Simulation summary

* LaLu2Co2B2O3 (space group I4/mmm): WC calculated electronic band gap 0.00 eV
* CoPtSi (space group P63/mmc, No. 194): DFT-PBEsol ρ_calc 12.79 g/cm^3, nearest-neighbor distance averaged over all atoms 2.408 angstrom, a-axis length 3.958 angstrom, unit-cell edge length c 5.402 angstrom, average nearest-neighbor distance at the 14-coordinate Pt site 2.661 angstrom
* LaFeO3 (space group Imma), +0.8% biaxial strain in the (001) plane: DFT-r2SCAN net spin moment 0.99 Bohr magnetons per atom; vs experiment: unstrained LaFeO3 (orthorhombic perovskite, Pnma): saturation moment per atom = 0.0088 μB (single crystal, in a saturating field, weak ferromagnetic moment of canted antiferromagnet, bulk)
* In5GaSe6 (space group Cm): r2SCAN+D3(BJ) formation energy -0.66 eV per atom
* VMn2Ge (space group P4/mmm, No. 123), -2.4% biaxial strain in the (100) plane: DFT (LDA) calculated electronic band gap 0.00 eV
* FePb (space group P6/mmm, No. 191), spins up-up-down: DFT-r2SCAN net spin moment 0.47 Bohr magnetons per atom
* Co3Ni2Si5 (space group P4/mmm): DFT-r2SCAN net spin moment 0.24 Bohr magnetons per atom
* La2AgAs2O (space group C2/m): DFT-HSE06 calculated electronic band gap 0.47 eV
* In2Al3P5 (space group R3m, No. 160), on the lattice of Ga2Al3P5: DFT-r2SCAN nearest-neighbor distance averaged over all atoms 2.324 angstrom, average nearest-neighbor distance at the 4-coordinate In site 2.437 angstrom
* NbCo4Ag5 (space group P4/mmm, No. 123): PET-OMat-S (machine-learned potential) volume per atom 15.2 A^3/atom
* CuAgCdSiSe2Te2 (space group Aem2, No. 39): DFT-HSE06 ρ_calc 5.565 g/cm^3, nearest-neighbor distance averaged over all atoms 2.478 angstrom, a-axis length 8.501 angstrom, lattice constant b 8.611 angstrom, unit-cell edge length c 11.82 angstrom
* C4H6AuF6N2P (space group Pa-3), +1% uniaxial strain along [110]: r2SCAN+D3(BJ) (remark: doubtful) conduction-band effective mass 1.98 m₀
* NaAlS2 (space group R3m, No. 160), on the lattice of AgAlS2: DFT-PBEsol median optical excitation energy 6.542 eV
* C10H7N3 (space group P-1, No. 2), +1.2% biaxial strain in the (010) plane: r2SCAN+D3(BJ) a-axis length 6.721 angstrom, lattice constant b 6.810 angstrom, unit-cell edge length c 9.485 angstrom, ρ_calc 1.375 g/cm^3, nearest-neighbor distance averaged over all atoms 1.149 angstrom, minimum first-shell distance around H 1.013 angstrom
* IrCo6Pt5 (space group Cmmm): N12 DOS within ~0.4 eV of E_F 1.335 states/eV per atom, degree of spin polarisation around E_F -41.99 %, largest local magnetic moment (spin contribution) 1.750 Bohr magnetons
* NbCo2 (space group P63/mmc), +0.8% biaxial strain in the (0001) plane: DFT-PBEsol DOS within ~0.4 eV of E_F 1.456 states/eV per atom, degree of spin polarisation around E_F -7.19 %, largest local magnetic moment (spin contribution) 0.744 Bohr magnetons, strain energy 1.839 meV/atom, average of the two in-plane principal stresses (tension taken as positive) 3.378 GPa